* a Ga dangling bond (backed by three N) near the interface of SiO2 on the polar faces of Al0.25Ga0.75N, 0.6 Å into the Al0.25Ga0.75N from interface 1, the metal face, (0001), of Al0.25Ga0.75N against SiO2, total charge 0, reaction: among the atoms of Ga-H + HCl, a step that breaks Ga-O, Ga-H and Cl-H and forms Al-Cl and H-H: HISS (remark: one path at one site in one model; a more direct path may be much lower; an end point may not be fully relaxed; may include a change elsewhere in the stack; the climb out of an intermediate well exceeds this barrier; more than one step, with one saddle converged; not checked against measurements) ΔE‡ (forward) 0.15 eV
* an O vacancy near the interface of HfO2/SiO2 on Si(110), 0.5 Å into the amorphous SiO2 from interface 1, the upper (110) face of Si against SiO2, total charge +1, reaction: among the atoms of Si-H-Si, a step that breaks Si-H and forms Si-Si and O-H: HISS (remark: one path at one site in one model; a more direct path may be much lower; more than one step, with one saddle converged; not checked against measurements) ΔE‡ (forward) 1.64 eV